| Compound | Symmetry | Theory | Calculated bandgap energy [eV] | experimental value |
|---|---|---|---|---|
| SrRuO3 | Pnma | WC | 0.00 | band gap = 0 eV (a metal, no gap) |